Task: estimate the DFT (r2SCAN) result for baria (P4/nmm, #129).
Answer: calculated Eg 3.92 eV
Experiment gives BaO (rocksalt, Fm-3m) a band gap of 4.0 eV.